HSE06 on r²SCAN+rVV10 geometries predicts that wurtzite GaN alloyed with Ca and Ge at 16.7% and 16.7% of the cation sites, respectively (cell and ions relaxed to zero stress, single Ga$_{32}$Ca$_{8}$Ge$_{8}$N$_{48}$ SQS cell) (remark: this method missed its lab check) has a theoretical E$_{gap}$ (counting any defect levels) of 2.2 eV. GGA-PBEsol predicts that Sc-substituted wurtzite GaN (16.7% of all cation sites) with neighboring c-plane cation layers filled one by one (fully relaxed Ga$_{40}$Sc$_{8}$N$_{48}$ supercell) (remark: the same calculation in HSE06 missed its lab check) has a theoretical E$_{gap}$ (counting any defect levels) of 2.1 eV. HSE06 on r²SCAN+rVV10 geometries predicts that wurtzite GaN alloyed with Zn and Ta at 8.33% and 4.17% of the cation sites, respectively (zero pressure, single Ga$_{42}$Zn$_{4}$Ta$_{2}$N$_{48}$ SQS realization, lowest switching path found with all atoms free to move independently, 48 f.u.) has a theoretical E$_{gap}$ (at the transition state) of 2.7 eV. HSE06 on r²SCAN+rVV10 geometries predicts that the non-polar Pbcn phase of HfO$_{2}$ with 6.25% of the cations replaced by Al and 1.56% of the O sites vacant for charge compensation (-2% biaxial strain relative to the polar phase's (001) plane, lowest-energy orientation for this phase, one Hf$_{30}$Al$_{2}$O$_{63}$ SQS cell) (remark: not checked against measurements) has a theoretical E$_{gap}$ (counting any defect levels) of 5.6 eV. HSE gives Nd-doped wurtzite AlN with Nd on 33.3% of cation sites (cell and ions relaxed to zero stress, single Al$_{32}$Nd$_{16}$N$_{48}$ SQS cell) (remark: this method missed its lab check; 4f levels left out) a theoretical E$_{gap}$ (counting any defect levels) of 3.3 eV. DFT-LDA predicts that Ga-doped, O-deficient tetragonal ZrO$_{2}$ (P42/nmc) with Ga on 6.25% of cation sites and compensating vacancies on 1.56% of O sites (0% biaxial strain relative to the polar phase's (001) plane, lowest-energy orientation for this phase, one Zr$_{30}$Ga$_{2}$O$_{63}$ SQS cell) (remark: not checked against measurements) has a theoretical E$_{gap}$ (counting any defect levels) of 3.9 eV. DFT-LDA predicts that wurtzite AlN alloyed with Mg and Hf at 16.7% and 16.7% of the cation sites, respectively ((0001)-oriented film at +2% biaxial strain, single Al$_{32}$Mg$_{8}$Hf$_{8}$N$_{48}$ special quasirandom structure) (remark: the same calculation in HSE06 missed its lab check) has a theoretical E$_{gap}$ (counting any defect levels) of 2.0 eV. DFT-LDA gives anatase-type TiO$_{2}$ containing 1 interstitial Li and 1 Ti-site Sc for every 8 formula units (lowest arrangement found, stress-free, space group Cmm2) (remark: not checked against measurements; functionals give different space groups) a theoretical E$_{gap}$ of 1.8 eV.